Computed values

| crystal | space group | system | method | total spin moment per cell [Bohr magnetons] | maximum local spin moment [Bohr magnetons] |
|---|---|---|---|---|---|
| Zr3SiO8 | P-43m | neutral Si vacancy defect (Vac_Si), periodic cell with 48 atoms | r2SCAN | 4.001 | 0.685 |
| Zn2SiO4 | I-42d | neutral Zn vacancy, 28-atom cell | r²SCAN+rVV10 | 2 | 0.200 |